LaMgAl in Imma was studied in DFT (r2SCAN), where its CIELAB lightness L* equals 85, its a* equals 0.00, its CIE b* equals 4 and its chroma (C*ab) equals 4.
Within DFT (r2SCAN), TiSnSe2 in R-3m is found to have a CIELAB lightness L* of 77, an a* of -4, a CIE b* of 14 and a chroma (C*ab) of 14.
TiCoP in Pnma was studied in DFT (r2SCAN), where its CIELAB lightness L* equals 77, its a* equals 2, its CIE b* equals -1 and its chroma (C*ab) equals 2.
YCmO4 in R-3m was studied in DFT (r2SCAN), where its CIELAB lightness L* equals 59, its a* equals 0.00, its CIE b* equals 25 and its chroma (C*ab) equals 25.